Computed values

PBEsol run on Si: silicon with 4 O added and 1 Si removed, structure bcf387 finished: energy referenced to the starting point = -1.40 eV